crystal & symmetry & case & functional & work function [eV] \\
\hline
Ni7Cu3 & C2/m & (100) surface, 12.3 Å film & DFT-PBEsol & 4.79 \\
ZnAgPtSc & - & (110)-oriented film, roughly 9 Å in thickness, outermost Ag sites occupied by Au & BEEF-vdW & 4.37 \\
(0 0 1) monoclinic TiHf2N2 surface & #12 & slab thickness = 22.5 Å & WC & 2.34 \\
Pd3La3Ge & - & (010)-oriented film, thickness: approx. 9 Å, indexing: ordered cell, substitution: Sc for outermost La & hybrid DFT (HSE06) & 3.46 \\